r²SCAN predicts that the barium indium germanide Ba3In4Ge2 in C2/m, No. 12 has a barium 5d density of states at the Fermi energy per eV per barium atom of 0.48, an indium 5s density of states at the Fermi energy per eV per indium atom of 0.021, an indium 5p density of states at the Fermi energy per eV per indium atom of 0.30, a germanium 4s density of states at the Fermi energy per eV per germanium atom of 0.018 and a germanium 4p density of states at the Fermi energy per eV per germanium atom of 0.16.

r2SCAN+U gives YZn3Mn4O12 in Im-3 an E_f of -2.1 eV/atom.

r²SCAN predicts that KBePaS4 in P21/m has an atomic volume of 23 Å^3/atom.

r2SCAN+rVV10 predicts that BSF in Amm2, No. 38 has an electron effective mass of 0.67 mₑ.

r²SCAN predicts that Sc2Ni12Ge7 in P-6 has a Sc 3d orbital occupancy per atom of 1.9, a band center ε_3d − EF of occupied Sc states of -2.36 eV, a Ni 3d orbital occupancy per atom of 8.9, a band center ε_3d − EF of occupied Ni states of -2.16 eV, a Ge 4s orbital occupancy per atom of 1.5 and a band center ε_4s − EF of occupied Ge states of -9.74 eV.

r²SCAN gives the niobium cobalt boride NbCo4B2 in Cmmm, No. 65 a B–B nearest-neighbor distance of 1.75 Å, a dNN(Co–B) of 2.12 Å and a dNN(Nb–B) of 2.54 Å.

r2SCAN+U predicts that the sodium manganese indium oxide Na3MnIn3O8 in R-3m, No. 166 has a magnetization M of 0.0 μB/atom.

r²SCAN predicts that TaSn in P213 has a bulk modulus B0 of 155 GPa.

r²SCAN gives Ag2SiTe3 in Cc, No. 9 a r2SCAN band gap before spin-orbit correction of 0.72 eV.

r²SCAN predicts that La2Rh4Ge3As in P-4m2, No. 115 has a La 5d orbital occupancy per atom of 2.1, a band center ε_5d − EF of occupied La states of -2.79 eV, a La 4f orbital occupancy per atom of 0.2, a band center ε_4f − EF of occupied La states of -1.93 eV, a Rh 4d orbital occupancy per atom of 8.3 and a band center ε_4d − EF of occupied Rh states of -2.84 eV.

r2SCAN+rVV10 predicts that C6H7Cl2N in P21/c, No. 14 has an E_hull of 195 meV/atom, a crystal binding energy relative to isolated atoms of 4.57 eV/atom and a mass density of 1.53 g/cm^3.

r²SCAN gives the lanthanum tin germanide La8SnGe5 in I-4, No. 82 an elastic constant C16 of -2.5 GPa.

r2SCAN+rVV10 gives Ca2Bi intermetallic in P4/nmm, No. 129 an imaginary dielectric function ε2 (interband only) at 0.5 eV of 0.27, an imaginary dielectric function ε2 (interband only) at 0.75 eV of 1.1, an imaginary dielectric function ε2 (interband only) at 1 eV of 3.8, an imaginary dielectric function ε2 (interband only) at 1.25 eV of 7.0, an imaginary dielectric function ε2 (interband only) at 1.5 eV of 5.7 and an imaginary dielectric function ε2 (interband only) at 2 eV of 6.3.

r2SCAN+rVV10 gives the francium lithium ytterbium chloride Fr2LiYbCl6 in Fm-3m, No. 225 a highest Cl NQR frequency of 5.41 MHz.

r²SCAN predicts that La6RuIrPt2 in R3 has a calculated band gap with SOC of 0.00 eV.

r2SCAN shifted to the HSE06 gap+SOC gives KBi3O4I2 in Amm2, No. 38 a refractive index na at 589 nm of 2.76, a refractive index along the b axis at 589 nm of 2.78 and a nc(589 nm) of 2.44.

r²SCAN predicts that the tantalum arsenide Ta3As in C2/c, No. 15 has an E_f of -0.4 eV/atom.

r2SCAN+U gives K3PuI6 in P21/c a K 3p orbital occupancy per atom of 6.0, a centroid of the occupied K 3p PDOS (E_VBM = 0) of -12.95 eV, a Pu 6d orbital occupancy per atom of 2.0, a Pu 5f orbital occupancy per atom of 5.3, a centroid of the occupied Pu 5f PDOS (E_VBM = 0) of -0.67 eV and an I 5p orbital occupancy per atom of 5.5.

r²SCAN gives the lanthanum ruthenium copper nitride La2RuCuN in P4/mmm, No. 123 an imaginary dielectric function ε2 (interband only) at 3 eV of 8.6 and an imaginary dielectric function ε2 (interband only) at 5 eV of 7.2.

r²SCAN gives La2ScSbO7 in Imma, No. 74 an elastic constant C44 of 95.5 GPa, an elastic constant C55 of 92.4 GPa and an elastic constant C66 of 81.3 GPa.

HSE06 gives the strontium silver vanadium oxide SrAgVO4 in P21/m, No. 11 a calculated minimum vertical gap between the valence and conduction bands of 4.03 eV and a calculated band gap with SOC of 4.00 eV.

r²SCAN predicts that the thallium silver vanadium sulfide TlAg2VS4 in I-42m, No. 121 has a dNN(V–S) of 2.16 Å, a dNN(Ag–S) of 2.56 Å and a dNN(Tl–S) of 3.15 Å.

r²SCAN gives TiV3Ga2 in C2/m a Drude plasma frequency of 1.51 eV, a square root of the mean-square Fermi velocity of 1.59 ×10⁵ m/s, a ρ0λ product of 36.9 ×10⁻¹⁶ Ω m², a min. plasma freq. of 1.29 eV, a largest principal plasma frequency of 1.68 eV and a figure of merit ρλ along the optimal transport axis of 31.7 ×10⁻¹⁶ Ω m².

r2SCAN+rVV10 shifted to the HSE06 gap gives C8H16Cl5NbO2 in P-1 a principal refractive index at 589 nm (51° from b) of 1.80, a refractive index at 589 nm in a direction 38° from the a axis of 1.85 and a refractive index (589 nm, 14° from c) of 1.98.